First-principles data

Compound  Symmetry  Case  Theory  Remark  Result
alpha-Al2O3  R-3c  F on O's site next to Y on Al's site, charge 0, spin 1/2, about C1 symmetry, nucleus: O with 3 Al at 1.77 to 1.91 Å and 1 Y at 2.22 Å, 2.22 Å from the atom with the most spin  HSE06  this charge is never the stable one  ¹⁷O isotropic hyperfine coupling constant -56.9 MHz; electron–nuclear dipolar coupling constant T for ¹⁷O (A∥ = A_iso + 2T) -7.91 MHz; e²qQ/h for ¹⁷O 2.70 MHz; asymmetry parameter η 0.21; spin density integrated over the atom's Voronoi cell 0.069 electrons; spin-up minus spin-down s occupation in the atom's PAW sphere 0.006 electrons
ordered Hf0.5Zr0.5O2  Pc, monoclinic  F(O)-F(O) complex, polar orthorhombic phase, Hf and Zr in alternate (001) planes, charge +1, spin 1/2, on the O site with 1 Hf and 2 Zr at a mean 2.11 Å and the O site with 2 Hf and 1 Zr at a mean 2.11 Å, about C1 symmetry, nucleus: O with 2 Hf at 2.02 to 2.15 Å and 1 Zr at 2.14 Å, 3.52 Å from the atom with the most spin  HSE06  this charge is never the stable one  p-orbital spin population in the atom's PAW sphere 0.010 electrons
WF6 on (2×2)-reconstructed GaAs(100) with one H per surface As dimer  -  adsorbed as the whole molecule, 0.78 per square nanometre  rev-vdW-DF2//r²SCAN+rVV10  not checked against measurements  E_ads (negative for stable adsorption) -0.19 eV
intermediate of the gas-phase ligand exchange Rh(acac)(cod) + Al(CH3)2Cl → Rh(cod)Cl + Al(acac)(CH3)2  -  singlet, with both the old and the new bonds; acac: acetylacetonate, cod: 1,5-cyclooctadiene  PW6B95-D3(BJ)//ωB97X-D3(BJ)  not checked against measurements  298 K enthalpy referenced to the isolated reactants -104.7 kJ/mol
Si-for-Ga substitution at a Ga dangling bond with three N back-bonds near the interface of SiO2 on polar Al0.25Ga0.75N surfaces  -  0.5 Å from interface 1 on the Al0.25Ga0.75N side, metal-face Al0.25Ga0.75N(0001) in contact with SiO2  r2SCAN  one site in one model; not checked against measurements  passivation reaction energy (negative if exothermic) exchanging atoms with Si and α-Ga (Fermi level at mid-gap of Al0.25Ga0.75N) 0.24 eV
bare (0001) surface of hexagonal La2O3  -  band of the antisymmetric deformation of CH3 bonded to N (mixed with the umbrella of CH3 bonded to N; 4 modes per cell) at the reacting site after the step SiMe3(NMe2) → SiMe3* + NMe2*, cell area 1.2 nm²  PBEsol  not checked against measurements; the product may have lower forms  IR intensity per cell with the field normal to the surface 2.9 km/mol
rock salt MgO  -  C(O) center, net spin moment: 1 μB for charge +3, 2 μB for charge +2, metastable defect configuration for charge +3  r2SCAN  it has rearranged away from the named sites; one charge is never the lowest (negative U); from an extrapolated curve; such values missed their lab check  Franck–Condon shift d_FC in charge state +3, from the geometry of charge state +2 1.58 eV
the aqueous cleavage of the Si-H bond of SiH(SiH3)2-H (a cluster model of silicon) by F⁻  -  no further explicit waters, etchant at 1 mol/L, associative path  DLPNO-CCSD(T)/CBS//B3LYP-D4 plus ωB97M-V/SMD solvation  this method missed its lab check; rough, as its top isn't a saddle; with so few waters the barrier may be far off  Gibbs energy of activation at 25 °C taken as the largest increase from the reactants or any preceding minimum 86.0 kJ/mol; base-10 logarithm of the per-bond Eyring rate in s⁻¹ at 25 °C and an etchant concentration of 1 mol L⁻¹ -2.3
Si(100)-(2×1), with one F on each dimer atom  -  one impact of a neutral 25 eV Cl atom, incident along the normal, on a line that passes 1.31 Å from Si 2.5 Å below the top and 0.63 Å from Si 3.9 Å below the top, slab at 0 K, at the moment of the greatest force on the projectile  PBEsol on r²SCAN geometries  not checked against measurements; one trajectory, not a mean  potential energy referenced to the undisturbed surface and a distant projectile 9.85 eV
amorphous In-Zn-O with In:Zn = 5:1  -  O atom (neighbours In at 2.12 Å (which has 5 O), In at 2.23 Å (6 O), In at 2.40 Å (6 O), In at 2.43 Å (6 O); 1.73 Å from the defect) at an O vacancy with one H 4.1 Å away (charge +1; as H on metal; the missing O was bonded to 4 In; the metals nearest to the vacant site are In at 2.2 Å, In at 2.3 Å, In at 2.5 Å, In at 2.7 Å and Zn at 2.9 Å)  LAK ΔSCF on r²SCAN geometries  not checked against measurements; a learned potential made the glass; without the cell's charged background, about 0.2 eV higher per unit of positive charge  O 1s chemical shift in binding energy, referenced to the average of all O sites in the defect-free film 0.12 eV
interstitial Mo in amorphous MgSiO3  -  ground-state site in each structural model, averaged over models  HSE06 on r²SCAN geometries  not checked against measurements; a learned potential made the glass  (4+/3+) level relative to the valence band maximum 1.18 eV; (3+/2+) level relative to the valence band maximum 3.13 eV; (2+/+) level relative to the valence band maximum 3.14 eV; (+/0) level relative to the valence band maximum 4.10 eV
amorphous In-Zn-O with In:Zn = 1:2  -  O atom (bonded to 2 In and 2 Zn; 3.84 Å from the defect) at interstitial H (charge +1; as a hydroxyl; nearest metals In at 2.5 Å, In at 2.5 Å, In at 2.6 Å, In at 2.7 Å and In at 3.5 Å)  LAK on r²SCAN geometries  such values missed their lab check; a learned potential made the glass; includes a lasting rearrangement of the glass  C_Q(¹⁷O) 2.06 MHz
CdTe  F-43m, cubic  uniaxial deformation normal to the (110) planes, Poisson effect suppressed  PBEsol  -  true stress σ at a tensile strain of 1.2% 0.76 GPa; true stress σ at a tensile strain of 3% 1.80 GPa; true stress σ at a tensile strain of 6% 3.41 GPa; true stress σ at a tensile strain of 9% 4.74 GPa; true stress σ at a tensile strain of 12% 5.78 GPa; true stress σ at a tensile strain of 15% 6.53 GPa
Si2N2O (amorphous, surface groups per nm²: 1.7 NH2, 3.4 OH, 3.4 NH)  -  etch step (*O)SiF3 + HF(g) + HF(g) → *OH + HF(g) + SiF4(g) (HF breaking the last Si-O back bond, with a second HF as the proton's relay; once the site has reacted with 2 HF; the site also has a dative bond to *NH2), at the Si initially bonded to F at 1.64, 1.64 and 1.67 Å, N at 1.75 Å and O at 1.77 Å, breaking its 1.77 Å bond, 1.18 nm² cell  RPBE//r²SCAN+rVV10  r2SCAN+rVV10 missed its lab check on barriers; a higher saddle may lie on the way; a proton is already shared or passed in the adsorbed state; its edge-sharing tetrahedra may be unusually reactive; one patch of a glass that a learned potential made; one site of one small amorphous model; other bonds change too; the reference surface relaxed to a lower form; the relay never takes the proton; the surface is metastable, as it has a lower form  activation energy from the adsorbed state 2.00 eV
HCl-modified Ge(100) (1.6 HCl nm⁻² added to the bare p(2×2) buckled-dimer surface)  -  recoil ejection of Cl from the surface, outermost Cl atom with 1 Cl-Ge bond to the surface, recoil along the outward surface normal, 1.28 nm² cell, 0 K  r²SCAN molecular dynamics  this method missed its lab check on differences between elements' cohesive energies  minimum recoil kinetic energy needed to escape the surface 3.95 eV; minimum recoil energy for ejection over the removal energy at frozen geometry 1.08
regular Si–O bond near the interface between amorphous SiO2 and amorphous Al2O3 on top of it  -  0.4 Å into the amorphous Al2O3 from interface 1, total charge 0, reaction: Si-O + H2O → Si-OH + H-O  HISS + transition-state theory with a kT/h prefactor  one path at one site in one model; not checked against measurements  decadic logarithm of the ZPVE-corrected rate constant of the reverse reaction in s⁻¹ at 125 °C -11.7; decadic logarithm of the ZPVE-corrected rate constant of the reverse reaction in s⁻¹ at 400 °C -1.4
monoclinic HfO2  -  N(O)-Sc(Hf) complex, S = 1/2 center of charge +1 and roughly C1 symmetry, on the O site coordinated by 3 Hf at 2.08 Å on average  PBEsol on HSE06 geometries  -  summed spin population Σρ(Hf) 0.02 electrons; summed spin population Σρ(N) 0.72 electrons; summed spin population Σρ(O) 0.26 electrons; summed spin population Σρ(Sc) 0.00 electrons
a-In–Ga–Zn–O with cation ratio In:Ga:Zn = 1:1:2  -  Zn atom (bonded to 5 O; to 3 O without the defect; 3.83 Å from the defect) at an O vacancy (charge 0; the missing O was bonded to 2 In and 1 Ga; nearest metals Ga at 1.5 Å, In at 1.7 Å, In at 2.2 Å, Ga at 3.3 Å and Ga at 3.5 Å)  r2SCAN  not checked against measurements; a learned potential made the glass; with the core hole its sign may differ  initial-state zinc 1s core-electron binding energy minus its mean value in the film without defects 0.04 eV; Zn 1s binding energy shift without final-state effects, relative to the same atom in the absence of the defect -0.57 eV
bare GaN(10-10)  -  F atom (bonded to C; F-C 1.37 Å; one of 4 alike) of intact adsorbed hexafluorobutadiene, coverage 1.01 per nm²  r²SCAN ΔSCF on r²SCAN+rVV10 geometries  not checked against measurements  E_B(F 1s) minus E_B of F bonded to C in gaseous C4F6 (F–C 1.31 Å) -3.61 eV; initial-state part of the F 1s shift (relative to F bonded to C in gaseous C4F6, F-C 1.31 Å) -1.90 eV; final-state (screening) part of the F 1s shift (relative to F bonded to C in gaseous C4F6, F-C 1.31 Å) -1.71 eV
a 6-layer stack of WS2 in AbA BcB CaC BcB CaC BcB stacking  -  sites lettered from the bottom, anions in capitals  LDA  not checked against measurements  Δz between the facing atomic planes of layers 1 and 2 (bottom layer = 1) 2.934 Å; Δz between the facing atomic planes of layers 2 and 3 (bottom layer = 1) 2.940 Å; Δz between the facing atomic planes of layers 3 and 4 (bottom layer = 1) 2.944 Å; Δz between the facing atomic planes of layers 4 and 5 (bottom layer = 1) 2.942 Å; Δz between the facing atomic planes of layers 5 and 6 (bottom layer = 1) 2.934 Å
anatase (TiO2)  -  Au(Ti) center  HSE06  a further charge may be stable  highest stable charge state 1 e; lowest stable charge state -3 e
ordered Mg0.5Zn0.5Se  P-4m2, tetragonal  Si(Mg) center, atomically ordered alloy  r²SCAN+rVV10  -  silicon Bader net charge at a total defect charge of +2 2.14 e; silicon Bader net charge at a total defect charge of 0 0.86 e
zinc blende GaP  F-43m, cubic  O(P) center, charge +1, C3v symmetry, local vibrational mode: the highest of 2 found about its light atoms, 2-fold degenerate  r2SCAN  may lie within the host's longitudinal optical band  harmonic wavenumber ν̃ 414 cm^-1; harmonic wavenumber for a supercell of 64 lattice sites with single-k-point sampling 411 cm^-1
reaction AlH(Me-amd)* → Al(Me-amd)* + H* on Al/Cu-terminated θ-CuAl2(101)  -  Me-amd: N,N'-dimethylacetamidinate  harmonic transition-state theory on RPBE//rev-vdW-DF2  -  log10 of the forward rate coefficient in s⁻¹ at 200 °C 11.1; log10 of the forward rate coefficient in s⁻¹ at 300 °C 11.3; log10 of the forward rate coefficient in s⁻¹ at 400 °C 11.5; log10(k_rev/s⁻¹) at 300 °C, per site at unit coverages 9.7